Computed values

Calculations on the SrSnO₃(001)/ZnSe(110) interface with r²SCAN+rVV10 yield a work of separation of 1.17 J/m², a shortest distance across of 1.99 Å and an interface dipole of -1.17 eV.
With r²SCAN with HSE06 band edges, we obtain for the Pt–ZnS(110) interface (remark: this method failed a lab check: a barrier's change between two contacts on one III–V crystal; this method failed a lab check: a barrier's change between two nitrides or other such compounds on Si or Ge) an electron barrier of 1.50 eV and a hole barrier of 1.86 eV. When Pt on ZnS is measured, the Schottky barrier for electrons is 1.84 eV (300 K, n-type; average where reported values spread).
Calculations on the CaZnF₄(001)/Si(100) interface with r²SCAN+rVV10 yield a work of separation of 1.22 J/m², a shortest distance across of 1.67 Å and an interface dipole of -0.744 eV.
Calculations on the Au(110)/BeO(101̄0) interface with r²SCAN+rVV10 yield a shortest distance across of 2.50 Å and an interface dipole of 0.633 eV.
Calculations on a (010) slab of Rh₄ScSi₂ [Pnma] with r2SCAN yield a work function of 4.46 eV.
With r2SCAN, we obtain for the Pd₃Hf/a-HfO₂ interface (remark: a learned potential made the glass) a work function of the parted electrode of 4.20 eV and a unrelaxed work of separation of 1.96 J/m².
Calculations on Fm-3m SrF2(111) on P-3m1 Ge2Sb2Te5(0001), fit 2 with r²SCAN+rVV10 yield a work of separation of 0.231 J/m², a shortest distance across of 3.06 Å and an interface dipole of 0.0403 eV.
Calculations on K₃CsGe₉ [I4mm] with G0W0 with spin-orbit coupling yield a theoretical band gap of 2.01 eV.
With r²SCAN+rVV10, we obtain for the Li₃Sb(100)/GeAsSe(001) interface a work of separation of 0.501 J/m², a shortest distance across of 2.55 Å and an interface dipole of -1.51 eV.
Calculations on C49-TiSi2 on InGaAs2(110) with r2SCAN yield an interface energy of 0.505 J/m².
Calculations on the ZnSe(110)/Ba₂MgWO₆(100) interface, lattice match 3 with r²SCAN+rVV10 yield a work of separation of 0.656 J/m², a shortest distance across of 1.88 Å and an interface dipole of 1.96 eV.
Calculations on SiGe (6.25% Ge)/SiGe (75% Ge) on Si₀.₇₅Ge₀.₂₅(001) with HSE06+SOC yield an electron barrier from the first layer into the second of 0.381 eV, a hole barrier from the first layer into the second of -0.631 eV, a theoretical first layer's gap of 0.978 eV and a theoretical second layer's gap of 0.728 eV.